r²SCAN run on Ba3Rh2Ga4 (C2/m, #12) finished: Ba 5d partial density of states at the Fermi level per eV per Ba atom = 0.55, Rh 4d partial density of states at the Fermi level per eV per Rh atom = 0.52, Ga 4s partial density of states at the Fermi level per eV per Ga atom = 0.055, Ga 4p partial density of states at the Fermi level per eV per Ga atom = 0.59
r²SCAN run on YSc4Rh5 (P4/mmm, #123) finished: Y 4d partial density of states at the Fermi level per eV per Y atom = 0.30, Sc 3d partial density of states at the Fermi level per eV per Sc atom = 0.23, Rh 4d partial density of states at the Fermi level per eV per Rh atom = 0.27